| formula | space group | system | functional | surface energy γ [J/m²] |
|---|---|---|---|---|
| anti-Th3P4-type Tb₄Bi₃ | - | (110) surface, top layer half a plane of Tb, then Bi | r2SCAN+rVV10 | 1.1 |
| Y₂Ni₂Sn | Immm | (101) surface, top layer half a plane of Ni, then Y | r²SCAN | 1.4 |
| Ba₃P₄O₁₃ (barium tetrapolyphosphate) | P1̄ | (101̄) surface, top layer Ba, then Ba and O | r²SCAN | 0.6 |
| CuPSe | Pnma | (010) surface, top layer CuPSe, then CuPSe | r²SCAN | 0.4 |
| GdScS₃ | Pnma | (001) surface, top layer 2 S, then S | r²SCAN | 0.9 |
| BiPdSe | P213 | (110) surface, ending in Se over Pd | r²SCAN | 0.7 |
| Zr₂CuSi₄ | Cmcm | (001) surface, top layer Zr₂CuSi₄, then Zr₂CuSi₄ | r²SCAN | 1.8 |
| TaW₇ | Im3̄m | (211) surface, top layer half a plane of W, then TaW₃ | r²SCAN | 3.9 |
| AgScCr₂O₈·2H₂O | P1̄ | (010) surface, top layer H, then half a plane of O₂H₂ and O | r²SCAN | 0.3 |
| SrCo₂(PO₄)₂ | P1̄ | (010) surface, top layer O, then Co | r2SCAN+U | 0.5 |
| PdAuZn₂ | P4/mmm | (110) surface, top layer PdAuZn₂, then PdAuZn₂ | r²SCAN | 1.1 |
| C₁₀H₁₂Br₁₀S₈ | P1̄ | (001) surface, top layer H, then H and C | r2SCAN+rVV10 | 0.1 |
| Cu2InGaSe4 | I-42m | (102) surface, ending in Se over Cu2InGaSe2 | r²SCAN | 0.4 |
| AgCu₂PS₄ | Pmn2₁ | (010) surface, top layer 2 S, then 2 Cu | r²SCAN | 0.2 |
| HoBi2O4Cl | P4/mmm | (102) surface, ending in O over O and Bi | r²SCAN | 0.6 |
| AgGaS₂ (silver gallium disulfide) | Pna2₁ | (100) surface, top layer S, then Ag | r²SCAN | 0.4 |
| ScAl₃ (scandium trialuminide) | R3̄m | (101̄1) surface, top layer half a plane of ScAl, then Sc | r²SCAN | 1.4 |
| LiMg₂Tl | Fm3̄m | (100) surface, top layer half a plane of Mg, then LiTl | r²SCAN | 0.6 |
| Cu₂AuPSe₄ | I4̄2m | (001) surface, top layer half a plane of Cu, then 2 Se | r²SCAN | 0.3 |
| YbMg₂Bi₂ | P3̄m1 | (112̄1) surface, top layer Mg, then Bi | r2SCAN+rVV10 | 0.9 |
| CuP15 | P-1 | (001) surface, ending in P over 2 P | r2SCAN+rVV10 | 0.2 |
| Y₄GaCBi | Cmcm | (001) surface, top layer half a plane of Y, then Y₂GaCBi | r²SCAN | 1.1 |
| PdAuF₅ | P1̄ | (011̄) surface, top layer F, then F and PdAuF | r²SCAN | 0.4 |
| SrGa₂Si₂O₈ | P2₁/c | (102) surface, top layer GaO₂, then Ga | r²SCAN | 0.9 |